Computed values

Q: What does transition-state theory on r²SCAN+rVV10 give for the reaction B-C + CH3OH → B-OCH3 + H-C of one molecule with one B-C bond in a-SiBCN (8 at.% H, Si28B24N54C8H10 supercell) (one representative bond, d(B–C) = 1.6 Å, attacked B bound to 2 N + 1 C, leaving C to 2 B + 2 Si, angles to the bond at C = 92°, 118°, 121°) (remark: not checked against measurements; the glass is a bond-switching model; other bonds change too; this glass's gap and easiest reactions may be those of defects; may be several orders of magnitude too high; no tunnelling or back reaction)?
A: The log₁₀ k_eff (effective rate per bond in s⁻¹, equilibrium with 1 bar gas, 25 °C) is -44.4.

Task: estimate the transition-state theory on r²SCAN+rVV10 result for the reaction Ga-O + NH3 → Ga-NH2 + H-O of one molecule with one Ga-O bond in amorphous-phase InGaZnO4 (one site chosen for a low-lying TS, bond length 1.91 Å, attacked Ga neighbors: 5 O, leaving O neighbors: 2 Ga + 1 In, angles to the bond: 104°, 105°) (remark: not checked against measurements; a learned potential made the glass; other bonds change too; the search is unsure in glasses with a metal; rough, as the saddle's unstable mode wasn't resolved; no tunnelling or back reaction).
Answer: log₁₀ k_eff (effective rate per bond in s⁻¹, equilibrium with 1 bar gas, 400 °C) 2.6 and log₁₀ k_eff (effective rate per bond in s⁻¹, equilibrium with 1 bar gas, 900 °C) 3.6